formula	space group	system	theory	cell volume per atom [Å³/atom]
Ta8Hg	I4/mmm	+2.4% [110] uniaxial strain	r²SCAN	18.5
PbCd3Se3Te	Pmm2	-	PET-OMAD-S (machine-learned potential)	32.1